Computed values

IrIn4 (space group Fmmm); DFT (LDA); average DOS within approximately ±0.4 eV of the Fermi level 0.578 states/eV per atom